At the r2SCAN+rVV10 level, Cl10LiNb2OPo4 (#1) shows a states at the Fermi level per eV per atom of its element (Nb 4d) of 1.25, a states at the Fermi level per eV per atom of its element (Po 6p) of 0.59, a states at the Fermi level per eV per atom of its element (O 2p) of 0.013 and a states at the Fermi level per eV per atom of its element (Cl 3p) of 0.094.
According to r²SCAN, CuHfMgZr (#99) has a states at the Fermi level per eV per atom of its element (Hf 5d) of 0.34, a states at the Fermi level per eV per atom of its element (Zr 4d) of 0.37 and a states at the Fermi level per eV per atom of its element (Cu 3d) of 0.050.